Compound & Method & Ni-N bond length within the adsorbate [Å] & C-N bond length within the adsorbate [Å] \\
\hline
Ni(CH3N(CH3)CH2C(CH3)O) adsorbed on Ni/Si-terminated NiSi(010) (axes b < a < c) & rev-vdW-DF2 & 2.07 & 1.49 \\